Computed values

formula; case; theory; remark; log10 of the reactive sticking coefficient at 300 °C, neglecting site blocking by the layer
N2H4* → NH2NH* + H* on Rh(211) precovered with 2.8 CH2CHCH2/nm²; lateral cell area: 1.07 nm²; harmonic transition-state theory on rev-vdW-DF2; "this method missed its lab check on clean surfaces' barriers; any barrier to entering the layer is left out"; 0.0
reaction Ir(MeCp)(cod)* → Ir(cyclo[CCH2CH2CHCHCH2CH2CH])(MeCp)* + H* on Ir(111) precovered with 3.7 N per nm²; 1.61 nm² cell, cod: 1,5-cyclooctadiene; harmonic transition-state theory on RPBE//rev-vdW-DF2; any barrier to entering the layer is left out; -15.6
the reaction RuCl4* → RuCl3* + Cl* on Ru(0001) precovered with 4.9 C2H5 per nm²; 1.02 nm² cell; harmonic transition-state theory on r2SCAN+rVV10//rev-vdW-DF2; "the same calculation in rev-vdW-DF2 missed its lab check on clean surfaces' barriers; the layer has a lower arrangement that the search missed; the barrier may be too high, as the path starts above the reactants' lowest state; the layer rearranges into a higher form than its reference, and a lower one may exist; the search may have missed a lower arrangement of the layer; any barrier to entering the layer is left out; may be too fast, as any rise to the separated fragments isn't counted; may be bound too weakly, as this method favours another spin"; 0.0
the reaction Mo((CH3)3CN)2Cl2* → Mo((CH3)3CN)2Cl* + Cl* on Mo(110) precovered with 2.3 (CH3)3CN per nm²; 1.75 nm² cell; harmonic transition-state theory on optB88-vdW//rev-vdW-DF2; "the same calculation in rev-vdW-DF2 missed its lab check on clean surfaces' barriers; the saddle has no imaginary mode on a rigid slab; may be too fast, as any rise to the separated fragments isn't counted"; 0.0